Simulation summary

Calculations on amorphous Hf82Zr18 oxide with r2SCAN+rVV10 (remark: a learned potential made the glass) yield a harmonic heat capacity at 100 K of 0.121 J g⁻¹ K⁻¹, a harmonic heat capacity at 150 K of 0.182 J g⁻¹ K⁻¹, a harmonic heat capacity at 200 K of 0.229 J g⁻¹ K⁻¹, a harmonic heat capacity at 250 K of 0.265 J g⁻¹ K⁻¹, a harmonic heat capacity at 300 K of 0.291 J g⁻¹ K⁻¹ and a harmonic heat capacity at 400 K of 0.324 J g⁻¹ K⁻¹.
Calculations on melt-quenched amorphous In0.7Sn0.18Zn0.12O1.53 with r2SCAN+rVV10 (remark: a learned potential made the glass) yield a ρ of 6.738 g/cm^3, a Young's modulus E of 105.152 GPa, an avg. CN of cations of 5.525, an average bond length of 2.130 Å and a formation energy of -1.758 eV/atom.
With r²SCAN, we obtain for amorphous Co53Fe27B12Si8 (remark: a learned potential made the glass) a harmonic heat capacity at 100 K of 0.235 J g⁻¹ K⁻¹, a harmonic heat capacity at 150 K of 0.331 J g⁻¹ K⁻¹, a harmonic heat capacity at 200 K of 0.386 J g⁻¹ K⁻¹, a harmonic heat capacity at 250 K of 0.419 J g⁻¹ K⁻¹, a harmonic heat capacity at 300 K of 0.440 J g⁻¹ K⁻¹ and a harmonic heat capacity at 400 K of 0.464 J g⁻¹ K⁻¹.
With r2SCAN+rVV10, we obtain for melt-quenched amorphous SrO-Al2O3-SiO2 (35.3 mol% SiO2 and 17.6 mol% Al2O3, balance SrO) (remark: a learned potential made the glass; this method failed its lab check; its conductivities tend to be low) an Allen–Feldman thermal conductivity κ_AF at T = 600 K of 0.764 W m⁻¹ K⁻¹.
With r²SCAN, we obtain for a-Zr51Y49 (remark: a learned potential made the glass; some cells are partly ordered) a ρ of 5.36 g/cm^3.
With r2SCAN+rVV10, we obtain for melt-quenched amorphous Te38Se31Sb19As12 (remark: a learned potential made the glass; this method failed its lab check; its conductivities tend to be low) an Allen–Feldman thermal conductivity κ_AF at 300 K of 0.145 W m⁻¹ K⁻¹ and an α(300 K) of 0.118 mm²/s.
Calculations on melt-quenched amorphous SiO2-BaO-GeO2 (17 mol% BaO and 10 mol% GeO2, balance SiO2) with r2SCAN+rVV10 (remark: a learned potential made the glass) yield a harmonic heat capacity at 100 K of 0.231 J g⁻¹ K⁻¹, a harmonic heat capacity at 150 K of 0.339 J g⁻¹ K⁻¹, a harmonic heat capacity at 200 K of 0.426 J g⁻¹ K⁻¹, a harmonic heat capacity at 250 K of 0.499 J g⁻¹ K⁻¹, a harmonic heat capacity at 300 K of 0.559 J g⁻¹ K⁻¹ and a harmonic heat capacity at 400 K of 0.650 J g⁻¹ K⁻¹.
Calculations on melt-quenched amorphous Hf0.93Ti0.07O2 with r2SCAN+rVV10 (remark: a learned potential made the glass; this method failed its lab check; its conductivities tend to be low) yield an Allen–Feldman thermal conductivity κ_AF at 300 K of 0.850 W m⁻¹ K⁻¹ and an α(300 K) of 0.334 mm²/s.